cubic GaSb
functional: DFT-PBEsol
remark: doubtful: the k-mesh, or the interpolation on it, may be too coarse
bulk modulus: 44 GPa
observed: bulk modulus 56 GPa (zincblende)

In3AlGa2P3As3 (P31m), (10-10) surface, 6.2 Å film
functional: PBE+D3(BJ)
electron affinity: 4.31 eV

monoclinic Mg₄ZnS₃Se₂ (Cm, no. 8)
functional: PET-OMat-S (machine-learned potential)
volume: 23.9 Å³ per atom

rhombohedral Sb₂SeTe₂ (R3m, no. 160), 2D form, 3 monolayers
functional: PBE+D3(BJ)
remark: doubtful
ionization potential: 5.26 eV

monoclinic Li₂GaAlO₄ (C2/m, no. 12)
functional: HSE06@PBE
calculated band gap: 6.64 eV

MgCdS2 (P3m1), (11-20) surface, 8.1 Å film
functional: DFT-r2SCAN
ionization potential: 6.59 eV

InBP2 (R3m)
functional: MACE-MPA-0 (machine-learned potential)
elastic constant C44: 23.90 GPa
Poisson's ratio (Hill average): 0.358
Vickers hardness (empirical estimate): 3.391 GPa
longitudinal speed of sound in a polycrystal: 4.882 km/s
transverse speed of sound in a polycrystal: 2.296 km/s
elastic Debye temperature: 292.1 K

rutile SnO₂, (110) surface plane, 13.5 Å slab
functional: DFT-PBEsol
ionization potential: 7.55 eV
observed: SnO2 (P42/mnm): ionisation energy 7.9 eV